| Formula | Symmetry | System | Method | Remark | net spin within the atom's Voronoi cell [electrons] |
|---|---|---|---|---|---|
| diamond cubic Si | Fd-3m | In on Si's site next to a vacancy of Si, charge -1, spin 1, about D3d symmetry, nucleus: Si with 3 Si at 2.35 to 2.39 Å and 1 In at 2.83 Å, with the most spin, mean of 6 alike | PBEsol on HSE06 geometries | - | 0.149 |
| beta-Si3N4 | P63/m | Si on N's site, charge +2, spin 1/2, on the N site with 3 Si at a mean 1.73 Å, about C1 symmetry, nucleus: Si with 3 N at 1.70 to 1.72 Å and 1 Si at 2.22 Å, 2.22 Å from the atom with the most spin | DD-PBE0 on HSE06 geometries | - | 0.033 |
| monoclinic hafnium dioxide | - | La at the Hf position (La_Hf), charge +1, spin 1, about C1 symmetry, nucleus: Hf with 7 O at 2.00 to 2.31 Å, 2.11 Å from the atom with the most spin | PBEsol on HSE06 geometries | a lower, rearranged state exists | -0.009 |
| 4H-carborundum | - | Si-site vacancy (V_Si), 4H polytype, charge -1, spin 3/2, on the hexagonal site of Si, about C3v symmetry, nucleus: C with 3 Si at 1.83 Å, with the most spin, mean of 4 alike | r2SCAN on HSE06 geometries | - | 0.601 |
| α-quartz SiO2 | P3221 | B on Si's site, charge +1, spin 1, about C2 symmetry, nucleus: Si with 4 O at 1.59 to 1.69 Å, 1.69 Å from the atom with the most spin, mean of 2 alike | DD-PBE0 on HSE06 geometries | a lower, rearranged state exists; HSE06, which gave the structure, may spread the hole too far | -0.008 |